Computed values

Task: estimate the LAK result for Au2PdZn (P4/mmm).
Answer: electronic DOS in a window of about ±0.2 eV centered on the Fermi energy 0.292 states/eV per atom

Q: What does HSE06 give for AlCuIrZn (I-4m2)?
A: The average volume per atom is 13.3 Å^3/atom.